DFT results

Calculations on tetragonal Cr8Ni (space group I4/mmm) with DFT-r2SCAN (remark: doubtful: a missing or small moment may come from starting with too little spin, or none) yield a ΔHf of 0.35 eV/atom.

Calculations on B2 MnPd ((111) in-plane biaxial strain of -3%) with DFT-r2SCAN (remark: not the ground state; doubtful) yield a mean Fermi speed of 5.744 10⁵ m/s.